DFT results

compound	symmetry	functional	result
FeNi	C2/m	r²SCAN	Fe 3d projected DOS at the Fermi level (states/eV per Fe atom) 0.65; Ni 3d projected DOS at the Fermi level (states/eV per Ni atom) 0.58
La8IrIn3	P63mc	r²SCAN	La 5d projected DOS at the Fermi level (states/eV per La atom) 0.36; La 4f projected DOS at the Fermi level (states/eV per La atom) 0.053; Ir 5d projected DOS at the Fermi level (states/eV per Ir atom) 0.13; In 5s projected DOS at the Fermi level (states/eV per In atom) 0.012; In 5p projected DOS at the Fermi level (states/eV per In atom) 0.21
Y6Ge2As3Se	C2/m	r²SCAN	Y 4d projected DOS at the Fermi level (states/eV per Y atom) 0.25; Ge 4s projected DOS at the Fermi level (states/eV per Ge atom) 0.003; Ge 4p projected DOS at the Fermi level (states/eV per Ge atom) 0.73; As 4s projected DOS at the Fermi level (states/eV per As atom) 0.002; As 4p projected DOS at the Fermi level (states/eV per As atom) 0.15; Se 4p projected DOS at the Fermi level (states/eV per Se atom) 0.054
Sr2AgAu4Al3	P-4m2	r²SCAN	Sr 4d projected DOS at the Fermi level (states/eV per Sr atom) 0.47; Ag 4d projected DOS at the Fermi level (states/eV per Ag atom) 0.047; Au 5d projected DOS at the Fermi level (states/eV per Au atom) 0.088; Al 3p projected DOS at the Fermi level (states/eV per Al atom) 0.64